First-principles data

At the r2SCAN+rVV10 level, the reaction O-SiMe2Cl* + NH3 → O-SiMe2(NH2)* + HCl (co-reactant's ligand exchange; following O-H* + SiMe2Cl2 → O-SiMe2Cl* + HCl; the grafted Si is bonded to one O of the surface) on α-cristobalite SiO2(101) surface with 4.9 single silanol groups/nm² (periodic cell with a 1.63 nm² cross section) (remark: this method missed its lab check on barriers; a higher saddle may lie on the way) shows an activation barrier (from the adsorbed state) of 0.78 eV, a transition-state energy (relative to the separated reactants) of 0.09 eV, a reverse barrier (from an intermediate) of 0.68 eV and an overall barrier (largest rise from any state to a later one, desorption included) of 1.03 eV.

At the rev-vdW-DF2//r2SCAN+rVV10 level, the reaction P (second layer) + Si (top layer) → P (top layer) + Si (second layer) (direct exchange between the top two layers; the two bonded atoms swap places directly, with no adatom or vacancy to help) on 2×1-reconstructed clean Si(001) surface at +1.5% biaxial in-plane strain (2.44 nm² slab cell) (remark: not checked against measurements; a bare dimer is flat rather than buckled in some state; a higher saddle may lie on the way; its electronic state is in doubt; on this stretched face a flat dimer may be lower) shows an activation barrier (largest rise from a minimum to a saddle) of 1.41 eV and a reverse barrier (largest rise from a minimum to a saddle) of 1.97 eV.

At the rev-vdW-DF2 on r2SCAN+rVV10 geometries level, the reaction Zn-O + H2O → Zn-OH + H-O of one molecule with one Zn-O bond in amorphous-phase ZnSnO3 (at the bond site of the lowest-energy saddle point identified) (remark: barely checked against measurements; a learned potential made the glass; probably about 0.2 eV too low, to judge by coupled cluster on molecules; the search is unsure in glasses with a metal) shows an activation barrier (from the molecule's lowest state beside the bond) of 0.48 eV.

At the RPBE//r2SCAN+rVV10 level, the reaction O-Zr(C5H5)(NMe2)2* + H2O → O-Zr(C5H5)(NMe2)(OH)* + HNMe2 (co-reactant's ligand exchange; following O-H* + ZrCp(NMe2)3 → O-Zr(C5H5)(NMe2)2* + HNMe2; the grafted Zr is bonded to two O of the surface) on hydroxylated monoclinic HfO2(-111), with 2.3 terminal OH and 2.3 bridging OH per nm² (1.31 nm² cell) (remark: r2SCAN+rVV10 missed its lab check on barriers; a higher saddle may lie on the way; the barrier may be largely the molecule's release from another site) shows an activation barrier (from the adsorbed state) of 1.96 eV, a transition-state energy (relative to the separated reactants) of 1.37 eV and a reverse barrier (from the adsorbed products) of 0.94 eV.

According to RPBE//r2SCAN+rVV10, the reaction CH3* + H* → CH4(g) (recombinative desorption) at the two atoms of one dimer (Ge-CH3 and Sn-H) on otherwise H-terminated Ge(001)-(2×1) (2.56 nm² slab cell) (remark: r2SCAN+rVV10 missed its lab check on barriers; the surface rearranged as it relaxed) has an activation barrier of 1.82 eV and a reverse barrier (from the adsorbed products) of 1.70 eV.

According to rev-vdW-DF2//r2SCAN+rVV10, the reaction O-H* + Ti(OMe)4 → O-Ti(OMe)3* + MeOH (first ligand exchange) on hydroxylated anatase TiO2(001), with 4.7 terminal OH per nm² (1.28 nm² cell) (remark: r2SCAN+rVV10 missed its lab check on barriers; a higher saddle may lie on the way) has an activation barrier (from the adsorbed state) of 0.67 eV, a transition-state energy (relative to the separated reactants) of -1.08 eV, a reverse barrier (from the adsorbed products) of 0.08 eV and an overall barrier (largest rise from any state to a later one, desorption included) of 0.88 eV.

At the rev-vdW-DF2//r2SCAN+rVV10 level, the reaction Ga(C2H5)3(g) → Ga(C2H5)2* + C2H5* (dissociative adsorption; Ga(C2H5)2 goes to the P atom and C2H5 to the Ga atom) at the two atoms of one dimer (bare Ga and bare P) on clean mixed-dimer GaP(001)-(2×4) surface (2.36 nm² slab cell) (remark: r2SCAN+rVV10 missed its lab check on barriers) shows an activation barrier (from the adsorbed state) of 0.45 eV, a transition-state energy (relative to the separated reactants) of -0.52 eV, a reverse barrier of 0.89 eV and an overall barrier (largest rise from any state to a later one) of 0.45 eV.

According to rev-vdW-DF2//r2SCAN+rVV10, the reaction Br* + H* → HBr(g) (recombinative desorption) at two neighbouring top atoms (Si-Br and Si-H) on otherwise H-covered Si(111) (1.15 nm² cell) (remark: r2SCAN+rVV10 missed its lab check on barriers; the products lie above the transition state; the saddle covers only part of the step) has an activation barrier of 2.82 eV and an overall barrier (largest rise from any state to a later one, desorption included) of 3.28 eV.

According to HSE06-D3(BJ)//r2SCAN+rVV10, the reaction SiHCl2* → SiHCl* + Cl* (decomposition of an adsorbed fragment; the group's Cl moves to a surface Si atom that is three or more bonds from its site, and its Si atom bonds to a surface Si atom that is two bonds from its site) at the two atoms of one dimer (Si-SiHCl2 and Si-H) on otherwise clean Si0.5Ge0.5(001)-2×1 with its in-plane lattice constant fixed to that of Si (strain −2.0%) (2.36 nm² slab cell) (remark: r2SCAN+rVV10 missed its lab check on barriers; a state with two lone dangling bonds may have a lower, spin-polarized form; one random arrangement of the alloy) has an activation barrier of 0.65 eV and a reverse barrier of 1.11 eV.

At the ωB97M-V//r2SCAN+rVV10 level, the reaction H2O(g) + Cl* → OH* + HCl(g) (exchange with a surface group; the molecule's H atom bonds to the surface group's Cl atom, and the rest of the molecule stays on the surface) at a surface In atom on H-terminated InN(0001) apart from the reaction site (three-quarters of the surface atoms H-terminated, an adjacent In among them, A = 1.30 nm² per cell) (remark: not checked against measurements; no saddle was found) shows an activation barrier (from the adsorbed state) of 2.10 eV.

According to RPBE//r2SCAN+rVV10, the reaction O-GaEt2* + H2O → O-GaEt(OH)* + C2H6 (co-reactant's ligand exchange; following O-H* + GaEt3 → O-GaEt2* + C2H6; the grafted Ga is bonded to one O and one OH of the surface) on hydroxylated bixbyite In2O3(111), OH_br density = 3.4 nm⁻² (br = bridging) (1.78 nm² slab cell) (remark: r2SCAN+rVV10 missed its lab check on barriers; a higher saddle may lie on the way; the barrier may be largely the molecule's release from another site) has an activation barrier (from the adsorbed state) of 1.14 eV, a transition-state energy (relative to the separated reactants) of 0.72 eV and a reverse barrier (from the adsorbed products) of 1.42 eV.

At the r2SCAN+rVV10 level, the ligand transfer F* + SiCl(CH3)3 → Cl* + SiF(CH3)3, which hands Cl to a top Zn atom (originally bonded to 5 F) on ZnF2 surface with (110) orientation (lateral cell area of 1.65 nm²) (remark: this method missed its lab check on barriers) shows an activation barrier (from the adsorbed state) of 0.93 eV, a transition-state energy (relative to the separated reactants) of -0.20 eV and a reverse barrier (from the adsorbed products) of 1.03 eV.

At the RPBE//r2SCAN+rVV10 level, the reaction Ga-N-H* + SiH2I2 → Ga-N-SiH2I* + HI (next cycle's ligand exchange; following N-H* + GaMe3 → N-GaMe2* + CH4 and then N-GaMe2* + NH3 → N-GaMe(NH2)* + CH4 and then N-GaMe(NH2)* + NH3 → N-Ga(NH2)2* + CH4; the grafted Ga is bonded to one N and one NH2 of the surface) on β-Si3N4(0001) surface with 6.0 NH2/nm² and 6.0 NH/nm² (periodic cell with a 1.50 nm² cross section) (remark: r2SCAN+rVV10 missed its lab check on barriers; a higher saddle may lie on the way) shows an activation barrier (from the adsorbed state) of 0.87 eV, a transition-state energy (relative to the separated reactants) of 0.32 eV, a reverse barrier (from an intermediate) of 1.04 eV and an overall barrier (largest rise from any state to a later one, desorption included) of 0.96 eV.

According to rev-vdW-DF2 on r2SCAN+rVV10 geometries, the reaction Si-O + HF → Si-F + H-O of one molecule with one Si-O bond in amorphous-phase Na2Si2O5 (for one representative 1.64 Å Si–O bond, attacked Si coordinated by 4 O, leaving O by 2 Si, Si–O–Si angle 130°) (remark: barely checked against measurements; a learned potential made the glass; other bonds change too; probably about 0.2 eV too low, to judge by coupled cluster on molecules; the search is unsure in glasses with a metal; the highest of 2 saddles; includes the molecule's move from another atom, where it may react more easily) has an activation barrier (from the molecule's lowest state beside the bond) of 1.72 eV.

According to RPBE//r2SCAN+rVV10, the etch step *ReBr3 + *Br → ReBr4(g) (the Re is an adatom, and takes Br from the terrace) on Br-covered Re(0001) (3.8 Br atoms per nm² on the terrace) (lateral cell area of 1.05 nm²) (remark: not checked against measurements; a structure isn't fully relaxed; other bonds change too) has an activation barrier of 0.36 eV.

According to r2SCAN on r2SCAN+rVV10 geometries, the reaction Si-N + H2 → Si-H + H-N of one molecule with one Si-N bond in amorphous-phase Hf2Si2O5N2 (at the bond site of the lowest-energy saddle point identified) (remark: barely checked against measurements; a learned potential made the glass; probably about 0.2 eV too low, to judge by coupled cluster on molecules; the search is unsure in glasses with a metal; the attacked bond doesn't fully break; a higher saddle may lie on the way) has an activation barrier (from the molecule's lowest state beside the bond) of 1.28 eV.

According to HSE06-D3(BJ)//r2SCAN+rVV10, the reaction Te(C2H5)2(g) → TeC2H5* + C2H5* (dissociative adsorption) at the two atoms of one dimer (bare As and bare As) on clean GaAs(001)-c(4×4)β surface (central dimer of the block, 1.28 nm² surface cell) (remark: r2SCAN+rVV10 missed its lab check on barriers) has an activation barrier (from the adsorbed state) of 2.02 eV, a transition-state energy (relative to the separated reactants) of 1.11 eV, a reverse barrier of 1.52 eV and an overall barrier (largest rise from any state to a later one) of 2.02 eV.

According to rev-vdW-DF2//r2SCAN+rVV10, the reaction SiH3(g) + H* → SiH4(g) (abstraction by a radical) at a surface C atom on H-passivated diamond(110) (1.07 nm² slab cell) (remark: r2SCAN+rVV10 missed its lab check on barriers) has an activation barrier (from the adsorbed state) of 0.47 eV, a transition-state energy (relative to the separated reactants) of 0.24 eV, a reverse barrier (from the adsorbed products) of 0.26 eV and an overall barrier (largest rise from any state to a later one, desorption included) of 0.47 eV.

According to ωB97M-V//r2SCAN+rVV10, the reaction NH3(g) + CH3* → NH2* + CH4(g) (exchange with a surface group; the molecule's H atom bonds to the surface group's C atom, and the rest of the molecule stays on the surface) at a surface Ga atom on biaxially strained GaN(10-10) (−1.5% in plane, otherwise clean) (co-adsorbed H on an adjacent N, slab supercell with 1.28 nm² surface area per side) (remark: not checked against measurements; a higher saddle may lie on the way; the barrier may be largely the molecule's release from another site; the saddle covers only a later part of the step) has an activation barrier (from the adsorbed state) of 1.67 eV and a transition-state energy (relative to the separated reactants) of -0.03 eV.

According to rev-vdW-DF2//r2SCAN+rVV10, the reaction H2Se(g) → SeH* + H* (dissociative adsorption; SeH goes to the In atom and H to the P atom) at two bonded surface atoms (bare In and bare P) on clean InP(110) (1.47 nm² cell) (remark: r2SCAN+rVV10 missed its lab check on barriers) has an activation barrier (from the adsorbed state) of 0.65 eV, a transition-state energy (relative to the separated reactants) of -0.19 eV and a reverse barrier of 1.06 eV.

At the RPBE//r2SCAN+rVV10 level, the etch step CH3Cl(g) → CH3 (near the surface, with no covalent bond to it) + Cl (on 3 Mo) (CH3Cl breaking its C-Cl bond) on MoS2 monolayer missing one top S in every 16 (periodic slab with a lateral area of 1.40 nm²) (remark: not checked against measurements) shows an activation barrier (from the adsorbed state) of 1.36 eV, a transition-state energy (relative to the separated reactants) of 1.51 eV, a reverse barrier of 0.08 eV and an overall barrier (largest rise from any state to a later one) of 1.51 eV.

According to PBE0-D3(BJ) on r2SCAN+rVV10 geometries, the reaction Si-O + NH3 → Si-NH2 + H-O of one molecule with one Si-O bond in amorphous-phase ZrSiO4 (at a representative 1.68 Å Si–O bond, with the attacked Si coordinated by 4 O, and the leaving O by 2 Si and 1 Zr at 87° and 123° to that bond) (remark: barely checked against measurements; a learned potential made the glass; other bonds change too; probably about 0.2 eV too low, to judge by coupled cluster on molecules; the search is unsure in glasses with a metal; the highest of 3 saddles; includes the molecule's move from another atom, where it may react more easily; a higher saddle may lie on the way) has an activation barrier (from the molecule's lowest state beside the bond) of 2.53 eV.

According to r2SCAN+rVV10, the etch step *TiCl + HCl(g) → *TiCl-Cl + H (on 1 O) (HCl splitting its H-Cl bond; once the site has reacted with 1 HCl) on bare (001) face of tetragonal-phase SrTiO3, terminated by a TiO2 plane (lateral cell area of 1.21 nm²) (remark: not checked against measurements; a higher saddle may lie on the way; the saddle covers only a later part of the step; the saddle may be that of another motion) has an activation barrier (from the adsorbed state) of 0.46 eV and a transition-state energy (relative to the separated reactants) of -0.45 eV.

According to r2SCAN+rVV10, the etch step *TaF3 + *F → TaF4(g) (the Ta is an adatom, and takes F from the terrace) on Ta(110) with 7.3 F per nm² on its terrace (1.23 nm² cell) (remark: not checked against measurements) has an activation barrier (from the start of the path) of 0.40 eV and a reverse barrier (from the adsorbed products) of 0.44 eV.

According to HSE06-D3(BJ)//r2SCAN+rVV10 with a ωB97M-V cluster correction, the etch step (*Ge)2(*GeH)Ge(OH) + H2O(g) → (*Ge)2Ge(OH)2 + *GeH2 (H2O breaking the Ge-Ge dimer bond) on Ge(100)-2×1 with the dangling bond of every dimer atom saturated by one H (periodic slab with a lateral area of 1.28 nm²) (remark: r2SCAN+rVV10 missed its lab check on barriers) has an activation barrier (from the adsorbed state) of 1.32 eV, a transition-state energy (relative to the separated reactants) of 0.86 eV and a reverse barrier of 1.15 eV.

According to rev-vdW-DF2//r2SCAN+rVV10, the reaction O-AlMe2* + O3 → O-AlMe(CH2-OOOH)* (oxidant's insertion; following O-H* + AlMe3 → O-AlMe2* + CH4; the grafted Al is bonded to one O and one OH of the surface) on hydroxylated α-Al2O3(0001), with 15.3 bridging OH per nm² (1.37 nm² cell) (remark: not checked against measurements; a higher saddle may lie on the way; an electron probably moves on adsorption; its electronic state is in doubt; one determinant describes ozone poorly; the surface has already gained unpaired spins) has an activation barrier (largest rise from a minimum to a saddle) of 1.05 eV.

At the r2SCAN+rVV10 level, the reaction Si-H* + InMe3 → Si-InMe2* + CH4 (ligand exchange on a hydrogen-ended surface) on 4H-SiC(0001), with one H on each top Si atom (periodic cell with a 0.98 nm² cross section) (remark: not checked against measurements; on the hexagonally stacked one of this polytype's two terraces) shows an activation barrier (from the adsorbed state) of 1.69 eV, a transition-state energy (relative to the separated reactants) of 1.27 eV, a reverse barrier (from the adsorbed products) of 2.35 eV and an overall barrier (largest rise from any state to a later one, desorption included) of 1.69 eV.

According to PBE0-D3(BJ) on r2SCAN+rVV10 geometries, the reaction S-S + H2 → S-H + H-S of one molecule with one S-S bond in amorphous-phase GeS2 (arithmetic mean across 2 typical bonds) (remark: barely checked against measurements; a learned potential made the glass; probably about 0.2 eV too low, to judge by coupled cluster on molecules; many such bonds gave no path) has an activation barrier (from the molecule's lowest state beside the bond) of 2.16 eV.

At the r2SCAN on r2SCAN+rVV10 geometries level, the reaction Zn-O + NH3 → Zn-NH2 + H-O of one molecule with one Zn-O bond in amorphous-phase InGaZnO4 (at one 1.97 Å bond picked for a low transition state, with the attacked Zn bonded to 5 O, and the leaving O to 2 Zn, 1 Ga and 1 In at angles of 91°, 104° and 148° to the bond) (remark: barely checked against measurements; a learned potential made the glass; other bonds change too; probably about 0.2 eV too low, to judge by coupled cluster on molecules; the search is unsure in glasses with a metal; includes the molecule's move from another atom, where it may react more easily; the attacked bond doesn't fully break; a higher saddle may lie on the way) shows an activation barrier (from the molecule's lowest state beside the bond) of 0.65 eV.

According to HSE06-D3(BJ)//r2SCAN+rVV10, the reaction CH3* + H* → CH4(g) (recombinative desorption) at a threefold atom at the trench's edge and the dimer atom that it bears (In-CH3 and As-H) on otherwise clean InAs(001)-β2(2×4) (2.96 nm² cell) (remark: r2SCAN+rVV10 missed its lab check on barriers; a higher saddle may lie on the way) has an activation barrier of 1.74 eV and a reverse barrier (from the adsorbed products) of 2.24 eV.

According to r2SCAN+rVV10, the reaction O-H* + InMe3 → O-InMe2* + CH4 (first ligand exchange) on hydroxylated bixbyite Y2O3(111), with 3.1 bridging OH per nm² (1.94 nm² cell) (remark: this method missed its lab check on barriers) has an activation barrier (from the adsorbed state) of 1.28 eV, a transition-state energy (relative to the separated reactants) of -0.67 eV and a reverse barrier (from the adsorbed products) of 1.24 eV.